Task: estimate the SevenNet-0 (machine-learned potential) result for Sc2TaNbSe6 in R3 (+3% biaxial strain in the (0001) plane).
Answer: energy relative to the unstrained cell 12.24 meV/atom and mean in-plane stress, positive in tension 2.748 GPa

Q: What does PET-OMat-S (machine-learned potential) give for CdMg₂O₄Zn in P3m1 (-2% (112̄0) biaxial strain)?
A: The energy relative to the unstrained cell is 5.301 meV/atom and the mean in-plane stress, positive in tension is -3.033 GPa.

Q: What does DFT-PBE give for 33R-SiC in R3m (+1% uniaxial strain along [1-100])?
A: The energy relative to the unstrained cell is 1.486 meV/atom and the uniaxial stress, positive in tension is 4.520 GPa.

Task: estimate the DFT (r2SCAN) result for BeSTeZn in Cm (-0.8% (001) biaxial strain).
Answer: energy relative to the unstrained cell 1.099 meV/atom and mean in-plane stress, positive in tension -0.981 GPa

Q: What does DFT-PBEsol give for β-N₄Si₃ in P6₃/m (+1.6% (112̄0) biaxial strain)?
A: The energy relative to the unstrained cell is 7.653 meV/atom and the mean in-plane stress, positive in tension is 7.224 GPa.

Task: estimate the PET-MAD-S 1.6 (machine-learned potential) result for ClLiNiO₆ in P312 (+1% (112̄0) biaxial strain).
Answer: energy relative to the unstrained cell 1.109 meV/atom and mean in-plane stress, positive in tension 1.848 GPa

Task: estimate the PET-OMat-S (machine-learned potential) result for B₂Co₂FeNi in Cm (+1.2% shear, axes [010] and [100]).
Answer: energy relative to the unstrained cell 0.426 meV/atom and shear stress 1.300 GPa

Q: What does DFT-PBE give for AsBi₄BrO₄ in C2/m (-3% (001) biaxial strain)?
A: The energy relative to the unstrained cell is 14.94 meV/atom and the mean in-plane stress, positive in tension is -3.950 GPa.

Task: estimate the PBE+D3(BJ) result for Ga₂SeTe in P3̄m1 (uniaxial strain ε = -3.6% along [0001]).
Answer: energy relative to the unstrained cell 5.022 meV/atom and uniaxial stress, positive in tension -1.644 GPa

Task: estimate the GFN1-xTB (tight binding) result for Ga2AlAs3 in P-4m2 (+1.5% biaxial strain in the (110) plane).
Answer: energy relative to the unstrained cell 2.581 meV/atom and mean in-plane stress, positive in tension 1.125 GPa

Q: What does r2SCAN+D4 give for Cd₂SSe in P4/mmm (uniaxial strain ε = +1.6% along [001])?
A: The energy relative to the unstrained cell is 1.749 meV/atom and the uniaxial stress, positive in tension is 1.601 GPa.

Q: What does DFT-PBEsol give for rock-salt InN in Fm-3m (-1.5% biaxial strain in the (001) plane)?
A: The energy relative to the unstrained cell is 6.083 meV/atom and the mean in-plane stress, positive in tension is -5.091 GPa.

Q: What does DFT (r2SCAN) give for MgS₂Zn in Cm (+2.4% equibiaxial strain in (001), other strain components zero)?
A: The energy relative to the unstrained cell is 11.23 meV/atom and the mean in-plane stress, positive in tension is 3.510 GPa.

Task: estimate the DFT-PBEsol result for Ge₃Si₅ in P3m1 (-0.5% (0001) biaxial strain).
Answer: energy relative to the unstrained cell 0.735 meV/atom and mean in-plane stress, positive in tension -1.080 GPa

Q: What does PBE+D3(BJ) give for BiSbTe₃ in R3m (+2.25% axial strain along [11̄00] at fixed cross-section)?
A: The energy relative to the unstrained cell is 3.641 meV/atom and the uniaxial stress, positive in tension is 1.653 GPa.

Task: estimate the DFT-PBEsol result for spinel Co₃O₄ (+2.4% (111) biaxial strain) (remark: doubtful).
Answer: energy relative to the unstrained cell 10.88 meV/atom

Q: What does PET-OMAD-S (machine-learned potential) give for AlGaMgO₄ in Imma (+3% (001) biaxial strain)?
A: The energy relative to the unstrained cell is 11.56 meV/atom and the mean in-plane stress, positive in tension is 5.738 GPa.

Q: What does DFT (r2SCAN) give for As₂MgNa₂Zn in P4̄m2 (+2% (001) biaxial strain)?
A: The energy relative to the unstrained cell is 4.613 meV/atom and the mean in-plane stress, positive in tension is 1.672 GPa.

Task: estimate the Tersoff (force field) result for open-framework Si (Si24) (uniaxial strain ε = -2.4% along [010]).
Answer: energy relative to the unstrained cell 4.751 meV/atom and uniaxial stress, positive in tension -2.827 GPa

Task: estimate the DFT-PBEsol result for Ca₂GeN₄Ti in I4̄ (uniaxial strain ε = -2% along [100]).
Answer: energy relative to the unstrained cell 2.154 meV/atom and uniaxial stress, positive in tension -2.694 GPa

Q: What does r2SCAN+rVV10 give for cubic O₃SrTi (+4.5% (001) biaxial strain)?
A: The energy relative to the unstrained cell is 51.85 meV/atom and the mean in-plane stress, positive in tension is 14.50 GPa.

Task: estimate the MACE-MPA-0 (machine-learned potential) result for GeN₈Si₄Zr in Pm (-1.2% (001) biaxial strain).
Answer: energy relative to the unstrained cell 3.188 meV/atom and mean in-plane stress, positive in tension -3.644 GPa

Task: estimate the PET-OMat-S (machine-learned potential) result for BSc₃Sn in Pm3̄m (+2% axial strain along [111] at fixed cross-section).
Answer: energy relative to the unstrained cell 4.153 meV/atom and uniaxial stress, positive in tension 3.215 GPa

Q: What does PET-OMAD-S (machine-learned potential) give for Li₂O₆TiW in R3 (-2.25% axial strain along [0001] at fixed cross-section)?
A: The energy relative to the unstrained cell is 3.883 meV/atom and the uniaxial stress, positive in tension is -5.644 GPa.

Task: estimate the GFN1-xTB (tight binding) result for MoW₇ in C2/m (+2.4% equibiaxial strain in (001), other strain components zero).
Answer: energy relative to the unstrained cell 33.22 meV/atom and mean in-plane stress, positive in tension 11.72 GPa

Task: estimate the DFT-PBE result for Al₃Ni₃YZr₂ in Imm2 (+2.4% (001) biaxial strain) (remark: doubtful).
Answer: energy relative to the unstrained cell 11.53 meV/atom

Q: What does PET-OMat-S+D3(BJ) (machine-learned potential) give for Na2PtH6 in Fm-3m (+1% biaxial strain in the (001) plane)?
A: The energy relative to the unstrained cell is 0.350 meV/atom and the mean in-plane stress, positive in tension is 0.515 GPa.

Q: What does DFT-PBEsol give for monoclinic CsH₂O₄P in P2₁/m (uniaxial strain ε = -4.5% along [001])?
A: The energy relative to the unstrained cell is 3.046 meV/atom and the uniaxial stress, positive in tension is -1.658 GPa.

Task: estimate the SevenNet-0 (machine-learned potential) result for CrMoN2 in Pmm2 (-1.5% biaxial strain in the (001) plane, other dimensions held).
Answer: energy relative to the unstrained cell 11.27 meV/atom and mean in-plane stress, positive in tension -13.20 GPa

Task: estimate the PET-MAD-S 1.6 (machine-learned potential) result for Ti2CSn MAX phase in P63/mmc (+2.25% shear strain between [0001] and [1-100]).
Answer: energy relative to the unstrained cell 2.143 meV/atom and shear stress 1.988 GPa

Task: estimate the PBE+D3(BJ) result for Mo₃S₆Se₂W in Pmm2 (+1.2% shear, axes [100] and [001]).
Answer: energy relative to the unstrained cell 0.698 meV/atom and shear stress 1.035 GPa

Task: estimate the DFT (r2SCAN) result for O₆PbSrTi₂ in P4/mmm (+2.4% equibiaxial strain in (001), other strain components zero).
Answer: energy relative to the unstrained cell 18.21 meV/atom and mean in-plane stress, positive in tension 9.444 GPa